{"compound": "Dy₃BeCrS₇", "space_group": "P6₃", "method": "r2SCAN meta-GGA", "net moment without 4f moments [μB per formula unit]": 0.00}